Computed values

Calculations on the gas-phase oxidative addition WCp2 + SiH4 → WH(SiH3)Cp2 with ωB97X-D3(BJ) yield a Hirshfeld charge on the W in the first reactant of 0.20 e, a Si-H distance (reacting bond in the second reactant) of 1.48 Å, a Si-H Mayer bond order (reacting bond in the second reactant) of 0.96 and a Hirshfeld charge on the Si in the second reactant of 0.29 e.
Calculations on the gas-phase addition WO2Cl2 + HI → WO(OH)Cl2I with ωB97X-D3(BJ) yield a Hirshfeld charge on the W in the first reactant of 0.78 e, a H-I distance (reacting bond in the second reactant) of 1.61 Å and a H-I Mayer bond order (reacting bond in the second reactant) of 0.99.